DFT results

A neutral vacant Ni site in Zr2RhNiCu2In2 (space group P-4m2) (32-atom cell) was studied in HSE12s, where its density of states within about 0.4 eV of the Fermi energy equals 0.451 states/eV per atom.
A sheet of Sc2CF2 (space group P-3m1) (2 layers) was studied in vdW-DF3-opt1, where its cleavage energy Ecl equals 0.37 J/m^2.